LDA gives CdWS4 (I41/a) (remark: doubtful: it relaxed to a cell whose proportions differ from the given one's by over 8%) a formation energy from the elements of -0.42 eV/atom.
PBEsol gives trigonal ordered CGe₀.₅Si₀.₅ (P3m1) a formation energy from the elements of 0.65 eV/atom.
MACE-MPA-0 (machine-learned potential) predicts that rhombohedral BiInPd₃Sn (R3) has a formation energy from the elements of -0.34 eV/atom.
PET-OMAD-S+D3(BJ) (machine-learned potential) predicts that NaN3 (R-3m) (started as R3m) has a formation energy from the elements of -0.25 eV/atom. Experiment gives it a formation enthalpy of 21.7 kJ/mol (298.15 K).
r2SCAN+SOC predicts that IrCuZnGa (I-4m2) has a formation energy from the elements of -0.25 eV/atom.
PET-MAD-S 1.6 (machine-learned potential) predicts that orthorhombic CaF₄Ge (Amm2) has a formation energy from the elements of -3.14 eV/atom.
r²SCAN predicts that tetragonal CoTa₂ (I4/mcm) has a formation energy from the elements of -0.19 eV/atom.
r²SCAN predicts that monoclinic BaHfNa₂SSe₃ (Cm) has a formation energy from the elements of -1.70 eV/atom.
PET-OMAD-S (machine-learned potential) gives orthorhombic As₂GaIn₂N (Imm2) a formation energy from the elements of -0.05 eV/atom.
AM05 predicts that monoclinic As₄Mg₂Pb₃Sn (Pm) (remark: doubtful: it includes the strain energy of another functional's geometry) has a formation energy from the elements of -0.18 eV/atom.
HSE06 predicts that cubic calcium indium sulfide (remark: doubtful: it includes the strain energy of another functional's geometry) has a formation energy from the elements of -1.10 eV/atom.
HSE06 predicts that tetragonal ordered Hg₀.₁₂₅Cd₀.₁₂₅Zn₀.₇₅Se (P4̄2m) has a formation energy from the elements of -0.78 eV/atom.
HSE06 predicts that Ni5PdB6 (Cm) has a formation energy from the elements of -0.07 eV/atom.
PET-MAD-S 1.6 (machine-learned potential) gives trigonal GaHKP (P3m1) a formation energy from the elements of -0.50 eV/atom.
rSCAN gives Pd5Ga (P-62m) (remark: doubtful: it includes the strain energy of another functional's geometry) a formation energy from the elements of -0.33 eV/atom.
PBEsol gives hexagonal YSb (yttrium monoantimonide) (P6₃/mmc) a formation energy from the elements of -1.06 eV/atom. In experiments on YSb (NaCl type, Fm-3m), the formation enthalpy is -53 kcal/mol, or -1.15 eV/atom.